Compound; Symmetry; Theory; Remark; Result
ordered Sc0.5Ga0.5N; Pmn2_1, no. 31; PET-OMAD-S (machine-learned potential); -; heat of formation -1.13 eV atom⁻¹
Ga2AlNAs2; I-4m2; r²SCAN+D3(BJ); doubtful: it includes the strain energy of another functional's geometry; heat of formation -0.30 eV atom⁻¹
AgZn3; Cmmm, no. 65; hybrid DFT (HSE06); -; average volume per atom 15.5 Å³ per atom
Ag3Li; Pm-3m, no. 221; PET-MAD-S 1.6 (machine-learned potential); -; average volume per atom 16.6 Å³ per atom
S2TeY2; Immm, no. 71; DFT (PBEsol); -; heat of formation -1.91 eV atom⁻¹
Au2SiSb; R3m; hybrid DFT (HSE06); -; average volume per atom 20.8 Å³ per atom
Al3AsBP3; Pmm2, no. 25; MACE-MPA-0 (machine-learned potential); -; softest optical mode frequency at q = 0 (negative if unstable) 91.97 cm^-1
ordered Mg3In0.5Al0.5; P4/mmm, no. 123; PET-MAD-S 1.6 (machine-learned potential); -; softest optical mode frequency at q = 0 (negative if unstable) 93.39 cm^-1